amorphous SiO₂ with a methylated surface, used as a model of SiOCH, having 2.8 Si-CH₃ and 1.4 OH per square nanometer, reaction O-H* + MoCl5 → O-MoCl4* + HCl, surface cell area 1.45 nm², p = 10 Pa by transition-state theory on r²SCAN+rVV10 (remark: not checked against measurements; one patch of a glass that a learned potential made; the slab may have a lower form) -> Arrhenius activation energy of the gaseous product's desorption step, 250 °C 0.20 eV, log10 of the pre-exponential of the product desorption step in s⁻¹ at 250 °C 14.0, log10 k_des (k_des in s⁻¹) for the gaseous product at 250 °C 12.1